gaseous Ag(Me-amd), name: (N,N'-dimethylacetamidinato)silver by binary-encounter-Bethe (BEB) theory on G0W0 levels//ωB97X-D3(BJ) (remark: not checked against measurements) → maximum total EI cross section 23.4 Å², electron energy at the ionization cross section maximum 75 eV
gaseous AsCl2(NHMe), name: dichloro(methylamino)arsine by binary-encounter-Bethe (BEB) theory on Hartree-Fock orbitals with an ωB97M-V threshold (remark: this method missed its lab check) → maximum total EI cross section 14.6 Å²
gaseous TaS, name: tantalum monosulfide by binary-encounter-Bethe (BEB) theory on G0W0 levels//ωB97X-D3(BJ) (remark: not checked against measurements; a ground state's spin is unsure) → maximum total EI cross section 10.9 Å², electron energy at the ionization cross section maximum 52 eV
gaseous AsH2(OH), name: hydroxyarsine by binary-encounter-Bethe (BEB) theory on Hartree-Fock orbitals with an ωB97M-V threshold (remark: this method missed its lab check) → maximum total EI cross section 6.09 Å²
gaseous Zn(allyl), name: (allyl)zinc by binary-encounter-Bethe (BEB) theory on Hartree-Fock orbitals with an ωB97M-V threshold (remark: this method missed its lab check) → maximum total EI cross section 11.0 Å²
gaseous GaF3(thf), name: trifluoro(tetrahydrofuran)gallium by binary-encounter-Bethe (BEB) theory on G0W0 levels//ωB97X-D3(BJ) (remark: this method missed its lab check) → maximum total EI cross section 17.4 Å²
gaseous SnCl2(NMe2), name: dichloro(dimethylamido)tin by binary-encounter-Bethe (BEB) theory on G0W0 levels//ωB97X-D3(BJ) (remark: this method missed its lab check) → maximum total EI cross section 19.9 Å²
gaseous AlH3(AsH3), name: (arsine)trihydridoaluminium by binary-encounter-Bethe (BEB) theory on G0W0 levels//ωB97X-D3(BJ) (remark: this method missed its lab check) → maximum total EI cross section 10.1 Å²
gaseous SbPhCl2, name: dichloro(phenyl)antimony by binary-encounter-Bethe (BEB) theory on G0W0 levels//ωB97X-D3(BJ) (remark: this method missed its lab check) → maximum total EI cross section 25.2 Å²
gaseous BEtCl, name: chloro(ethyl)boron by binary-encounter-Bethe (BEB) theory on G0W0 levels//ωB97X-D3(BJ) (remark: this method missed its lab check) → maximum total EI cross section 11.4 Å²
gaseous AlBr3(NHMe2), name: tribromo(dimethylamine)aluminium by binary-encounter-Bethe (BEB) theory on Hartree-Fock orbitals with an ωB97M-V threshold (remark: this method missed its lab check) → maximum total EI cross section 21.7 Å²
gaseous BMe2(OtBu), name: (tert-butoxy)dimethylborane by binary-encounter-Bethe (BEB) theory on Hartree-Fock orbitals with an ωB97M-V threshold (remark: this method missed its lab check) → maximum total EI cross section 19.2 Å²
gaseous MgCp(OSiMe3), name: (cyclopentadienyl)(trimethylsiloxo)magnesium by binary-encounter-Bethe (BEB) theory on Hartree-Fock orbitals with an ωB97M-V threshold (remark: this method missed its lab check) → maximum total EI cross section 26.1 Å²
gaseous RhF(CO)3, name: tricarbonylfluororhodium by binary-encounter-Bethe (BEB) theory on G0W0 levels//ωB97X-D3(BJ) (remark: not checked against measurements) → maximum total EI cross section 15.8 Å², electron energy at the ionization cross section maximum 94 eV
gaseous BMeCl2, name: dichloro(methyl)borane by binary-encounter-Bethe (BEB) theory on G0W0 levels//ωB97X-D3(BJ) (remark: this method missed its lab check) → maximum total EI cross section 11.5 Å²
gaseous SnCl4(NCMe), name: (acetonitrile)tetrachlorotin by binary-encounter-Bethe (BEB) theory on Hartree-Fock orbitals with an ωB97M-V threshold (remark: this method missed its lab check) → maximum total EI cross section 21.3 Å²
gaseous Hf(NMe2)3(SMe), name: tris(dimethylamido)(methanethiolato)hafnium by binary-encounter-Bethe (BEB) theory on Hartree-Fock orbitals with an ωB97M-V threshold (remark: not checked against measurements) → maximum total EI cross section 33.8 Å², electron energy at the ionization cross section maximum 74 eV
gaseous Mo(vtms)(CO)4, name: tetracarbonyl(vinyltrimethylsilane)molybdenum by binary-encounter-Bethe (BEB) theory on Hartree-Fock orbitals with an ωB97M-V threshold (remark: not checked against measurements; a structure keeps a stray imaginary mode) → maximum total EI cross section 31.3 Å², electron energy at the ionization cross section maximum 80 eV
gaseous Fe(CO)4(SMe2), name: tetracarbonyl(dimethyl sulfide)iron by binary-encounter-Bethe (BEB) theory on G0W0 levels//ωB97X-D3(BJ) (remark: not checked against measurements) → maximum total EI cross section 25.9 Å², electron energy at the ionization cross section maximum 88 eV
gaseous RhF5, name: rhodium pentafluoride by binary-encounter-Bethe (BEB) theory on G0W0 levels//ωB97X-D3(BJ) (remark: not checked against measurements) → maximum total EI cross section 10.5 Å², electron energy at the ionization cross section maximum 116 eV
gaseous ScCl2(NMe2), name: dichloro(dimethylamido)scandium by binary-encounter-Bethe (BEB) theory on Hartree-Fock orbitals with an ωB97M-V threshold (remark: not checked against measurements) → maximum total EI cross section 17.0 Å², electron energy at the ionization cross section maximum 74 eV
gaseous AlMe2(hfac), name: (hexafluoroacetylacetonato)dimethylaluminium by binary-encounter-Bethe (BEB) theory on G0W0 levels//ωB97X-D3(BJ) (remark: this method missed its lab check) → maximum total EI cross section 26.4 Å²
gaseous CHF=CH, name: 2-fluorovinyl radical by binary-encounter-Bethe (BEB) theory on G0W0 levels//ωB97X-D3(BJ) (remark: this method missed its lab check) → maximum total EI cross section 5.58 Å²
gaseous InCl2I, name: dichloroiodoindium by binary-encounter-Bethe (BEB) theory on Hartree-Fock orbitals with an ωB97M-V threshold (remark: this method missed its lab check) → maximum total EI cross section 14.3 Å²
gaseous Te(OH)(OMe), name: hydroxo(methoxo)tellurium by binary-encounter-Bethe (BEB) theory on Hartree-Fock orbitals with an ωB97M-V threshold (remark: this method missed its lab check) → maximum total EI cross section 10.5 Å²
gaseous GaMe(OtBu), name: (tert-butoxo)(methyl)gallium by binary-encounter-Bethe (BEB) theory on G0W0 levels//ωB97X-D3(BJ) (remark: this method missed its lab check) → maximum total EI cross section 20.2 Å²
gaseous Al(OSiH3), name: (siloxo)aluminium by binary-encounter-Bethe (BEB) theory on Hartree-Fock orbitals with an ωB97M-V threshold (remark: this method missed its lab check) → maximum total EI cross section 8.48 Å²
gaseous GeCl3(OPh), name: trichloro(phenoxy)germane by binary-encounter-Bethe (BEB) theory on Hartree-Fock orbitals with an ωB97M-V threshold (remark: this method missed its lab check) → maximum total EI cross section 24.2 Å²
gaseous CrO2Me2, name: dimethyldioxochromium by binary-encounter-Bethe (BEB) theory on G0W0 levels//ωB97X-D3(BJ) (remark: not checked against measurements) → maximum total EI cross section 12.8 Å², electron energy at the ionization cross section maximum 87 eV
gaseous Se(SiMe3)F, name: fluoro(trimethylsilyl)selenium by binary-encounter-Bethe (BEB) theory on Hartree-Fock orbitals with an ωB97M-V threshold (remark: this method missed its lab check) → maximum total EI cross section 16.2 Å²
gaseous CCl3O, name: trichloromethoxy radical by binary-encounter-Bethe (BEB) theory on G0W0 levels//ωB97X-D3(BJ) (remark: this method missed its lab check) → maximum total EI cross section 12.8 Å²
gaseous SiH2(OEt)2, name: diethoxysilane by binary-encounter-Bethe (BEB) theory on G0W0 levels//ωB97X-D3(BJ) (remark: this method missed its lab check) → maximum total EI cross section 18.6 Å²